Formula & Symmetry & Case & Theory & Remark & Result \\
\hline
zinc-blende SiC & - & Mg interstitial (Mg(i)), in the q = +2 charge state & r2SCAN meta-GGA & - & radial distance R of the 4 nearest C atoms from Mg 1.95 Å; spring constant along the Mg–C axis for each of the 4 nearest C atoms 12.4 eV/Å²; radial distance R of the 6 nearest Si atoms from Mg 2.36 Å; spring constant along the Mg–Si axis for each of the 6 nearest Si atoms 9.1 eV/Å² \\
alpha-Al2O3 & R-3c & N on O's site next to a vacancy of Al, charge -1, spin 1/2, about C1 symmetry, nucleus: Al with 6 O at 1.84 to 1.96 Å, 2.72 Å from the atom with the most spin & r2SCAN on HSE06 geometries & - & ²⁷Al C_Q 3.22 MHz; Voronoi spin population of the atom 0.009 electrons \\
ferroelectric o-phase (Pca21) Hf0.5Zr0.5O2 (111) layer between two grounded Ru (0001) contacts & - & 6 cation planes thick, ordered alloy, hcp Ru strained to fit the film, abrupt single-domain model, polarization counted from cubic fluorite, polarized from bottom to top, with one added H atom in the bottom electrode, one per 45 Å², neutral cell & RPBE on r2SCAN+rVV10 geometries & not checked against measurements & formation energy of the added H (relative to H2 at 0 K, uncorrected) 0.47 eV \\
an extra O atom in amorphous W36Si14N50 & - & mean over cells, no tunneling & PBEsol + harmonic transition-state theory on rescaled r2SCAN geometries and vibrations & not checked against measurements; for H in metallic glasses such barriers are mostly above the measured ones; a learned potential made the glass; may be off by several orders of magnitude & log₁₀(D/m² s⁻¹) at 25 °C -60.6; log₁₀(D/m² s⁻¹) at 100 °C -49.8; log₁₀(D/m² s⁻¹) at 400 °C -30.5 \\
aqueous [CoCl2(OH)(H2O)3] & - & octahedral, singlet & ωB97M-V/SMD//B3LYP-D4 with 12 explicit outer waters & a species often fell apart among outer waters & total IAO charge on the outer water molecules 0.13 e \\
the gas-phase dissociative electron attachment e⁻ + Si(nPr)Cl2 → SiCl2⁻ + nPr & - & - & r2SCAN-D4//ωB97X-D3(BJ) & not checked against measurements & thermochemical threshold at 0 K 0.64 eV \\
amorphous In-Ga-Zn oxide (In:Ga:Zn = 2:1:1) & - & O atom (bonded to 3 In at 2.07 to 2.17 Å), defect-free, quenched sample 1 & LAK on r2SCAN geometries & such values missed their lab check; a learned potential made the glass & ¹⁷O quadrupolar coupling constant C_Q 4.05 MHz \\
B13C2 & R-3m & r2SCAN structure & r2SCAN meta-GGA & - & G/A (ballistic) across (0001) 0.502 ×10¹⁵ S/m²; G/A (ballistic) across (10-10) 0.350 ×10¹⁵ S/m²; G/A (ballistic) across (11-20) 0.347 ×10¹⁵ S/m²; G/A (ballistic) across (10-11) 0.366 ×10¹⁵ S/m² \\
amorphous phase of In-Ga-Zn-O with 4:2:3 cation stoichiometry & - & Zn atom (bonded to 5 O; 3.62 Å from the defect) at an O vacancy holding two H (charge 0; as two H on metals; the missing O was bonded to 2 In and 2 Ga; nearest metals Ga at 1.7 Å, Ga at 2.2 Å, In at 2.4 Å, In at 2.4 Å and Zn at 3.6 Å) & LAK on r2SCAN geometries & such values missed their lab check; a learned potential made the glass & QCC C_Q for Zn-67 9.1 MHz \\
Si-terminated IrSi(011) slab (axes b < a < c) carrying adsorbed CH2NCH & - & - & RPBE//rev-vdW-DF2 & the same calculation in rev-vdW-DF2 missed its lab check & formation energy w.r.t. CH4(g) + NH3(g) + H2(g) 3.46 eV \\
pristine (100) surface of TiN & - & reaction [C5H4N]* + Mo(PhEt)2 → [C5H4N]Mo(PhEt)* + PhEt (Mo(PhEt)2 = bis(ethylbenzene)molybdenum) at a full inhibitor layer of pyridine (bound by pyridine → C5H4N* + ½ H2; 4.5 per nm²), 1.78 nm² slab cell, gas phase at 10 Pa & transition-state theory on r2SCAN+rVV10 & not checked against measurements; a structure isn't fully relaxed; from a constrained structure, not a true saddle; its electronic state is in doubt; the final products' energy is unknown; with estimated vibrations & log10 of the net rate per site in s⁻¹ at 150 °C, ignoring competing reactions -65.6; log10 of the net rate per site in s⁻¹ at 250 °C, ignoring competing reactions -53.5; log10 of the net rate per site in s⁻¹ at 350 °C, ignoring competing reactions -45.1 \\
transition state for conversion of TiF4 and N2H4 into Ti(NH2NH)F3 and HF by homogeneous vapor-phase protonolysis & - & on the singlet surface & ωB97X-D3(BJ) & - & H···F separation in the nascent bond 1.04 Å; Mayer's bond order for the nascent hydrogen-fluorine bond 0.68 \\
HN(CH3)2* on the Mo/N-terminated β-Mo2N(001) surface & - & - & rev-vdW-DF2 & this method missed its lab check on binding energies & adsorption Gibbs free energy ΔG_ads(T, p) at T = 200 °C and p = 10 Pa, harmonic approximation -0.19 eV; adsorption Gibbs free energy ΔG_ads(T, p) at T = 300 °C and p = 10 Pa, harmonic approximation 0.07 eV; adsorption Gibbs free energy ΔG_ads(T, p) at T = 400 °C and p = 10 Pa, harmonic approximation 0.33 eV \\
amorphous SiO2 with 4.1 OH/nm² & - & reaction O-[C3H9Si]* + Mo(NMe2)4 → O-Mo(NMe2)3* + [C3H9Si]NMe2 (Mo(NMe2)4 = tetrakis(dimethylamido)molybdenum) at a full inhibitor layer of (dimethylamino)trimethylsilane (bound by SiMe3(NMe2) + H* → SiC3H9* + C2H7N; 2.8 per nm²), less one molecule per cell,, surface cell area 1.45 nm² & r2SCAN+rVV10 & not checked against measurements; from a constrained structure, not a true saddle; one patch of a glass that a learned potential made; the slab has a lower form & E_TS − E(separated reactants) 1.47 eV; ΔE‡ (from the adsorbed state) 2.17 eV \\
CuAu-ordered GaAlAs2 & - & Ga-site Ti (Ti(Ga)), ordered structure, atoms exchanged with the bulk elements & HSE06 hybrid DFT & a hybrid suits this metal reservoir poorly; not checked against measurements & E_form (E_F at midgap) 0.29 eV; energetically most favorable charge state, Fermi level halfway between VBM and CBM 0.00 e; formation energy at the VBM for charge state +1 -0.16 eV; formation energy at the VBM for charge state 0 0.29 eV; formation energy at the VBM for charge state -1 1.73 eV \\
α-AlF3(01-12), five-coordinated site & - & reaction Al* + pyridine(g) → Al(py)* (py = pyridine) at a top Al atom (originally bonded to 5 F), 1.92 nm² supercell & rev-vdW-DF2//r2SCAN+rVV10 & not checked against measurements & reaction energy of the ligand uptake step -2.01 eV \\
W2C & P-31m & interstitial H, another low site, H takes a site of C and pushes that atom out, H next to 6 W, host C displaced off the lattice sites, 0.42 Å from the nearest ideal C site & r2SCAN meta-GGA & - & net Bader charge of hydrogen -0.50 e; V_Bader(H) 3.6 Å^3 \\
BPSG dielectric containing three boron and two phosphorus atoms per 14 silicon atoms (represented by Si28B6P4O75) & - & reaction P-O + NH3 → P-NH2 + H-O of one molecule with one P-O bond, at a representative 1.57 Å P–O bond, attacked P coordinated by 4 O, leaving O by 1 P and 1 Si, P–O–Si angle 138° & rev-vdW-DF2 on r2SCAN+rVV10 geometries & barely checked against measurements; the glass is a bond-switching model; other bonds change too; probably about 0.2 eV too low, to judge by coupled cluster on molecules; the highest of 2 saddles; the H passes by way of another atom; includes the molecule's move from another atom, where it may react more easily; a higher saddle may lie on the way & barrier to reaction from the molecule's energetically most favourable state beside the bond 1.66 eV \\
SiN adsorbed on Si-terminated tetragonal MoSi2(112) & - & - & RPBE//rev-vdW-DF2 & the same calculation in rev-vdW-DF2 missed its lab check; the surface itself rearranges & formation energy w.r.t. NH3(g) + SiH4(g) + H2(g) 0.34 eV \\
atomic Si adlayer on Cu(111) & - & supercell area of 0.9 nm² & rev-vdW-DF2 & - & eΦ at an adsorbate coverage of 1.1 per nm² 5.01 eV; mean Bader charge per adsorbate at 1.1 per nm² 0.30 e; eΦ at an adsorbate coverage of 13.3 per nm² 4.63 eV; mean Bader charge per adsorbate at 13.3 per nm² 0.06 e; eΦ at an adsorbate coverage of 14.4 per nm² 4.55 eV; mean Bader charge per adsorbate at 14.4 per nm² 0.05 e \\
three-step thermal Rh ALD (Rh(C2H4)2(acac) → O2 → NH3) on Rh(111) & - & doses: 10 Pa for 2 s then 100 Pa for 10 s then 100 Pa for 10 s, with 5 s purges, acac: acetylacetonate & a mean-field microkinetic model on r2SCAN+rVV10//rev-vdW-DF2 (worse than guessing on published processes) & this model missed its lab check; depends on steps whose barriers are unknown; the model has no sink for the precursor's carbon, so any that stays limits growth; the slab's lower magnetic state isn't used; self-limited growth & net GPC (Rh, 200 °C) 2.5 atoms/nm²; net GPC (Rh, 300 °C) 2.4 atoms/nm²; net GPC (Rh, 400 °C) 3.5 atoms/nm² \\
amorphous phase of In-Ga-Zn-O with 5:1:3 cation stoichiometry & - & O atom (bonded to 3 In and 1 Zn; 3.45 Å from the defect) at interstitial H (charge -1; as H on metal; nearest metals In at 1.8 Å, Zn at 1.9 Å, In at 2.3 Å, Ga at 2.5 Å and Zn at 3.4 Å) & r2SCAN meta-GGA & such values missed their lab check; a learned potential made the glass; usually not the lowest form at this charge; the sign means little, as η is near 1 & ¹⁷O quadrupolar coupling constant C_Q -1.78 MHz; quadrupole asymmetry parameter η 1 \\
amorphous In-Ga-Zn oxide (In:Ga:Zn = 2:1:3) & - & 11 O atoms (those within 4 Å of the defect) at an O vacancy (charge +2; the missing O was bonded to 1 In, 1 Ga and 2 Zn; nearest metals Zn at 2.1 Å, Zn at 2.1 Å, In at 2.4 Å, Ga at 2.6 Å and In at 3.0 Å) & r2SCAN meta-GGA & not checked against measurements; a learned potential made the glass; without the cell's charged background, about 0.2 eV higher per unit of positive charge & initial-state ⟨E_B(defect) − E_B(no defect)⟩ for the O 1s level of the same atoms 0.12 eV \\
polar orthorhombic (Pca21) HfO2 with Co on 3.12% of the cation sites and compensating vacancies on 1.56% of the O sites & - & at zero stress, one Hf31CoO63 SQS realization, spatially uniform switching, roles of polar and spacer layers exchanged & DFT-LDA & not checked against measurements; another path to the same state is lower & barrier height for polarization switching 141.6 meV per formula unit \\